| formula | symmetry | case | theory | remark | result |
|---|---|---|---|---|---|
| Ti2FeIr2PdAl2 | P-4m2 | under biaxial strain of +1% in the (001) plane | DFT (r2SCAN) | - | density of states within about 0.2 eV of the Fermi energy 0.430 states/eV per atom; spin polarization around the Fermi energy 25.65 %; maximum local spin moment 1.672 μB; energy difference ΔE with respect to the unstrained lattice 1.088 meV/atom; mean in-plane normal stress in the tension-positive convention 0.805 GPa |
| Heusler MnCo2Ti | Fm-3m | - | PBEsol+SOC | - | density of states within about 0.2 eV of the Fermi energy 0.531 states/eV per atom; maximum local spin moment 3.097 μB; largest orbital moment magnitude on any atom 0.044 μB |
| GaInAs2 | R-3m | - | hybrid DFT (HSE06) | - | density of states within about 0.2 eV of the Fermi energy 0.474 states/eV per atom; mean magnitude of the group velocity on the Fermi surface 8.241 10⁵ m/s |
| CaPtIn5 | P4/mmm | - | DFT-LDA | - | density of states within about 0.2 eV of the Fermi energy 0.334 states/eV per atom |
| YTiRuAg | P4mm | - | hybrid DFT (HSE06) | - | density of states within about 0.2 eV of the Fermi energy 0.638 states/eV per atom; mean magnitude of the group velocity on the Fermi surface 3.431 10⁵ m/s |
| Y3GaN | Pm-3m | +1.6% uniaxial strain parallel to [001] | DFT-LDA | - | density of states within about 0.2 eV of the Fermi energy 0.346 states/eV per atom; energy difference ΔE with respect to the unstrained lattice 3.137 meV/atom; σ (uniaxial, tension positive) 3.159 GPa |
| Zr2InMg | P4/mmm | keeping the Zr2InAl lattice | BLYP | - | density of states within about 0.2 eV of the Fermi energy 0.935 states/eV per atom; mean magnitude of the group velocity on the Fermi surface 3.026 10⁵ m/s |
| Ti4IrAg | P4/mmm | at 4 GPa | DFT (r2SCAN) | - | density of states within about 0.2 eV of the Fermi energy 0.485 states/eV per atom |
| Y2Cu2Sn | Cmmm | - | HISS | - | density of states within about 0.2 eV of the Fermi energy 0.525 states/eV per atom |
| Zr3N2 | R-3m | +1.2% uniaxial strain parallel to [1-100] | OFR2 | - | density of states within about 0.2 eV of the Fermi energy 0.475 states/eV per atom |
| HfMo2N | P4/nmm | - | hybrid DFT (HSE06) | - | density of states within about 0.2 eV of the Fermi energy 0.269 states/eV per atom |
| HfSeTe | P3m1 | +2.4% uniaxial strain along [11-20] | HSE06+D3(BJ) | - | density of states within about 0.2 eV of the Fermi energy 0.140 states/eV per atom; energy difference ΔE with respect to the unstrained lattice 3.983 meV/atom; σ (uniaxial, tension positive) 2.207 GPa |
| V2C | P-31m | - | AM05 | - | density of states within about 0.2 eV of the Fermi energy 0.535 states/eV per atom |
| Ta2MoLi | P4/mmm | - | optB88-vdW | - | density of states within about 0.2 eV of the Fermi energy 0.783 states/eV per atom; mean magnitude of the group velocity on the Fermi surface 3.812 10⁵ m/s |
| Nb2CuCS2 | P3m1 | - | DFT (PBEsol) | - | density of states within about 0.2 eV of the Fermi energy 0.279 states/eV per atom |
| NiCuIn4 | I422 | - | DFT-LDA | doubtful | density of states within about 0.2 eV of the Fermi energy 0.456 states/eV per atom |
| ScRhNi2 | P4/mmm | - | DFT (r2SCAN) | - | density of states within about 0.2 eV of the Fermi energy 0.690 states/eV per atom; mean magnitude of the group velocity on the Fermi surface 3.610 10⁵ m/s; spin polarization around the Fermi energy -35.71 %; maximum local spin moment 0.549 μB |
| Ta2WMo | Fm-3m | - | hybrid DFT (HSE06) | - | density of states within about 0.2 eV of the Fermi energy 0.660 states/eV per atom; mean magnitude of the group velocity on the Fermi surface 7.246 10⁵ m/s |
| SrIrAl4Si2 | P4/mmm | keeping the CaIrAl4Si2 lattice | DFT-LDA | - | density of states within about 0.2 eV of the Fermi energy 0.200 states/eV per atom |
| CaMgAgLa | F-43m | - | DFT (PBEsol) | - | density of states within about 0.2 eV of the Fermi energy 0.779 states/eV per atom; mean magnitude of the group velocity on the Fermi surface 3.473 10⁵ m/s; shear modulus (VRH average) 19.11 GPa; E_VRH 49.52 GPa; elastic stiffness constant C11 57.91 GPa; elastic stiffness constant C12 31.70 GPa |
| Au2CdSnTe4 | I-42m | - | DFT-LDA | - | density of states within about 0.2 eV of the Fermi energy 0.139 states/eV per atom |
| DySc4 | I4/mmm | - | LDA (VWN) | - | density of states within about 0.2 eV of the Fermi energy 3.670 states/eV per atom; spin polarization around the Fermi energy -54.12 %; maximum local spin moment 4.713 μB |
| Ti3NbMoSi3 | P4mm | - | DFT (PBEsol) | - | density of states within about 0.2 eV of the Fermi energy 0.817 states/eV per atom |
| Zr2CuB2 | Cmmm | - | TPSS | - | density of states within about 0.2 eV of the Fermi energy 0.503 states/eV per atom |